DFT results

Within r2SCAN+rVV10, an α-In2Se3-type monolayer of In2SeTe2 (Se-In-Te-In-Te from the bottom) (the polar form is the one with its fourfold metal below, uniform polarization reversal at fixed lattice, starting with the fourfold metal below and sixfold above, s is the path length over all atoms) (remark: not checked against measurements; rough, as the gap is nearly or fully closed) is found to have an energy with respect to the initial configuration at s = 5.27 Å of 13.3 meV per 5-atom cell.